DFT results

At the rev-vdW-DF2//r2SCAN+rVV10 level, the reaction O-[C5H10F3Si]* + HfCl4 → O-HfCl3* + [C5H10F3Si]Cl at a full inhibitor layer of (dimethylamino)dimethyl(3,3,3-trifluoropropyl)silane (bound by SiMe2(C2H4CF3)(NMe2) + H* → SiC5H10F3* + C2H7N; 2.1 per nm²) on amorphous SiO2 with 4.1 OH per nm² (1.45 nm² cell) (remark: not checked against measurements; one patch of a glass that a learned potential made; the slab has a lower form) shows a transition-state energy (relative to the separated reactants) of 1.58 eV, an activation barrier (from the adsorbed state) of 1.99 eV, a reaction energy (from the separated reactants to the adsorbed products) of 0.02 eV and a reaction energy (from the separated reactants to the separated products) of 0.60 eV.

According to transition-state theory on r2SCAN+rVV10, the reaction Si-H* + MoF6 → Si-F* + MoHF5 on β-Si3N4(0001) with 6.0 Si-H and 6.0 NH per nm² (1.50 nm² cell, gas at 10 Pa) (remark: this method missed its lab check on sticking probabilities; includes a rearrangement of the surface; the adsorbed molecule has a nearly broken bond) has a log10 of the net rate per site in s⁻¹, ignoring competing reactions (150 °C) of -13.6, a log10 of the net rate per site in s⁻¹, ignoring competing reactions (250 °C) of -8.9, a log10 of the net rate per site in s⁻¹, ignoring competing reactions (350 °C) of -5.6 and a log10 of the net rate per site in s⁻¹, ignoring competing reactions (450 °C) of -3.3.

At the transition-state theory on rev-vdW-DF2//r2SCAN+rVV10 level, the reaction [C2H3O2]* + Hf(MeCp)2Me2 → Me* + [C2H3O2]Hf(MeCp)2Me* (Hf(MeCp)2Me2 = dimethylbis(methylcyclopentadienyl)hafnium) at a full inhibitor layer of acetic acid (bound by AcOH → C2H3O2* + ½ H2; 7.4 per nm²), less one molecule per cell, on clean (110) facet of W (1.48 nm² slab cell, gas phase at 10 Pa) (remark: not checked against measurements; from a constrained structure, not a true saddle; its electronic state is in doubt; with estimated vibrations) shows a log10 of the rate constant of the reaction from the adsorbed state in s⁻¹ (250 °C) of -29.4.

At the rev-vdW-DF2//r2SCAN+rVV10 level, HfCl4 adsorbed on a full inhibitor layer of CF3C2H4SH (bound by CF3C2H4SH → C3H4SF3* + ½ H2; 5.7 per nm²) on clean (0001) facet of Ru (1.57 nm² supercell) (remark: not checked against measurements) shows a molecular adsorption energy (negative if bound) of -0.25 eV.

According to transition-state theory on HSE06-D3(BJ)//r2SCAN+rVV10, the reaction Mo(C6H6)* + H2 → Mo(H2)* + C6H6 (with the co-reactant's H-H bond parted) on AlN(0001), with NH2 on three in four of the top Al atoms and NH3 on the rest, carrying the product of Mo(C6H6)2 → Mo(C6H6)* + C6H6 (1.00 nm² cell, gas at 10 Pa) (remark: not checked against measurements; a lower path may exist; from a constrained structure, not a true saddle; its electronic state is in doubt; the polar slab has an unscreened field; the precursor's own reaction is doubtful; with estimated vibrations) has a log10 of the net rate per site in s⁻¹, ignoring competing reactions (150 °C) of -8.6, a log10 of the net rate per site in s⁻¹, ignoring competing reactions (250 °C) of -6.1, a log10 of the net rate per site in s⁻¹, ignoring competing reactions (350 °C) of -4.4 and a log10 of the net rate per site in s⁻¹, ignoring competing reactions (450 °C) of -3.3.

According to transition-state theory on r2SCAN+rVV10, MoCl5 adsorbed on a full inhibitor layer of ethanol (bound by EtOH + OH* → C2H5O* + H2O; 4.7 per nm²), less one molecule per cell, on amorphous Ta2O5 with 4.7 OH per nm² (1.27 nm² cell) (remark: not checked against measurements; it binds more strongly between the inhibitors; one patch of a glass that a learned potential made; rates may be too high at low temperature; the slab has a lower form; with estimated vibrations) has a log10 of the prefactor of molecular desorption in s⁻¹ (400 °C) of 16.3, a log10 of the rate constant of molecular desorption in s⁻¹ (250 °C) of 5.6, a log10 of the rate constant of molecular desorption in s⁻¹ (400 °C) of 8.0 and a log10 of the rate constant of molecular desorption in s⁻¹ (550 °C) of 9.5.

At the transition-state theory on r2SCAN+rVV10 level, tricarbonyl(trimethylenemethane)ruthenium adsorbed on a full inhibitor layer of pentanenitrile (bound by BuCN → C5H8N* + ½ H2; 2.8 per nm²) on bare TiN(100) (1.78 nm² cell, gas at 10 Pa) (remark: not checked against measurements; its electronic state is in doubt; with estimated vibrations) shows a log10 of the equilibrium fractional coverage by the intact molecule, ignoring reactions (250 °C) of -6.6.

According to transition-state theory on optB88-vdW//r2SCAN+rVV10, the reaction Si-H* + HfCp(NMe2)3 → Si-Hf(C5H5)(NMe2)2* + HNMe2 (HfCp(NMe2)3 = (cyclopentadienyl)tris(dimethylamido)hafnium) on Si0.5Ge0.5(100)-(2×1), with one H on each dimer atom (1.22 nm² cell, gas at 10 Pa) (remark: r2SCAN+rVV10 missed its lab check on sticking probabilities; one random arrangement of the alloy; with estimated vibrations) has a log10 of the net rate per site in s⁻¹, ignoring competing reactions (150 °C) of -0.4, a log10 of the net rate per site in s⁻¹, ignoring competing reactions (250 °C) of -0.8, a log10 of the net rate per site in s⁻¹, ignoring competing reactions (350 °C) of -1.0 and a log10 of the net rate per site in s⁻¹, ignoring competing reactions (450 °C) of -1.2.

According to transition-state theory on r2SCAN+rVV10, the reaction Ru(EtCp)2 → C14H17Ru* + H* (by C-H scission; Ru(EtCp)2 = bis(ethylcyclopentadienyl)ruthenium) at a full inhibitor layer of p-toluidine (bound by toluidine → C7H8N* + ½ H2; 4.0 per nm²), less one molecule per cell, on clean (111) facet of Cu (1.48 nm² slab cell, gas phase at 10 Pa) (remark: not checked against measurements; an unconfirmed saddle; assumes that the H is carried off; the inhibitors move aside, over an unknown barrier; with estimated vibrations) has a log10 of the net rate per site in s⁻¹, ignoring competing reactions (150 °C) of -4.1, a log10 of the net rate per site in s⁻¹, ignoring competing reactions (250 °C) of -3.4 and a log10 of the net rate per site in s⁻¹, ignoring competing reactions (350 °C) of -2.9.

At the ωB97M-V//r2SCAN+rVV10 level, the reaction Ru(dmpd)* + H2 → RuH* + Hdmpd on a-HfO2 (6.7 OH nm⁻²) bearing O-Ru(dmpd)* from O-H* + Ru(dmpd)2 → O-Ru(dmpd)* + Hdmpd (1.19 nm² supercell) (remark: not checked against measurements; a structure isn't fully relaxed; one patch of a glass that a learned potential made; the precursor's own reaction is doubtful; the reference surface relaxed to a lower form) shows a reaction energy (from the separated reactants to the separated products) of 3.04 eV and a desorption energy of the gaseous product of 3.22 eV.

According to transition-state theory on rev-vdW-DF2//r2SCAN+rVV10, tricarbonyl(trimethylenemethane)ruthenium adsorbed on a full inhibitor layer of butanal (bound by butanal → C4H7O* + ½ H2; 5.4 per nm²) on clean (111) facet of Pt (1.67 nm² slab cell, gas phase at 10 Pa) (remark: not checked against measurements; the reference layer relaxed to a lower form; with estimated vibrations) has a log10 of the equilibrium fractional coverage by the intact molecule, ignoring reactions (250 °C) of -11.2.

According to transition-state theory on rev-vdW-DF2//r2SCAN+rVV10, the reaction [C4H9O3P]* + MoO2Cl2 → Cl* + [C4H9O3P]MoO2Cl* at a full inhibitor layer of butylphosphonic acid (bound by BuPO3H2 → PC4H10O3* + H*; 2.8 per nm²), less one molecule per cell, on native cobalt oxide, modelled as wurtzite CoO(0001) with 5.7 bridging OH/nm² (1.40 nm² slab cell, gas phase at 10 Pa) (remark: not checked against measurements; other bonds change too; the product can fall back, so it assumes a further step that takes 1 s; this method nearly closes the oxide's gap; with estimated vibrations) has a log10 of the net rate per site in s⁻¹, ignoring competing reactions (250 °C) of -3.9, a log10 of the net rate per site in s⁻¹, ignoring competing reactions (400 °C) of -3.4 and a log10 of the net rate per site in s⁻¹, ignoring competing reactions (550 °C) of -5.0.

At the transition-state theory on r2SCAN+rVV10 level, the reaction O-H* + GaCl3 → O-GaCl2* + HCl at a full inhibitor layer of (dimethylamino)trimethylsilane (bound by SiMe3(NMe2) + H* → SiC3H9* + C2H7N; 2.7 per nm²) on amorphous Al2O3 film surface with an areal OH density of 7.2/nm² (1.11 nm² slab cell, gas phase at 10 Pa) (remark: not checked against measurements; one patch of a glass that a learned potential made; the slab has a lower form; with estimated vibrations) shows a log10 of the reverse rate constant in s⁻¹ (250 °C) of 9.1, a Arrhenius activation energy of desorption of the gaseous product (250 °C) of 0.26 eV and a log10 of the prefactor of desorption of the gaseous product in s⁻¹ (250 °C) of 15.0.

According to r2SCAN+rVV10, MoCl5 adsorbed on a full inhibitor layer of 1,3-diisopropylimidazol-2-ylidene (bound by IiPr → C9H15N2* + ½ H2; 2.0 per nm²) on bare Mo(110) (1.54 nm² cell) (remark: the adsorbed precursor is ionized, so this holds only at about one per cell; the reference layer relaxed to a lower form) has a shortest distance from the molecule's Cl to an inhibitor's H of 2.53 Å, a height of the precursor's Mo above the undisturbed layer's top heavy atom of 1.6 Å and a net Bader charge of the adsorbed molecule of -0.90 e.

According to transition-state theory on HSE06-D3(BJ)//r2SCAN+rVV10, the reaction O-[C6H11]* + Ru(EtCp)2 → O-Ru(EtCp)* + [C6H11]EtCp (Ru(EtCp)2 = bis(ethylcyclopentadienyl)ruthenium) at a full inhibitor layer of 3-hexyne (bound by hexyne + H* → C6H11*; 2.7 per nm²), less one molecule per cell, on native oxide of molybdenum, modeled as amorphous MoO3 with 4.1 OH per nm² (1.46 nm² slab cell, gas phase at 10 Pa) (remark: not checked against measurements; one patch of a glass that a learned potential made; with estimated vibrations) has a log10 of the net rate per site in s⁻¹, ignoring competing reactions (150 °C) of -43.7, a log10 of the net rate per site in s⁻¹, ignoring competing reactions (250 °C) of -35.5 and a log10 of the net rate per site in s⁻¹, ignoring competing reactions (350 °C) of -30.0.

At the rev-vdW-DF2//r2SCAN+rVV10 level, the reaction N-H* + HfCp(NMe2)3 → N-Hf(C5H5)(NMe2)2* + HNMe2 (HfCp(NMe2)3 = (cyclopentadienyl)tris(dimethylamido)hafnium) on Si(100)-(2×1), with one NH2 and one H on each dimer, and every NH2 on the same side of the row (1.18 nm² cell) (remark: r2SCAN+rVV10 missed its lab check on barriers) shows an activation barrier (from the adsorbed state) of 0.55 eV and a transition-state energy (relative to the separated reactants) of -0.11 eV.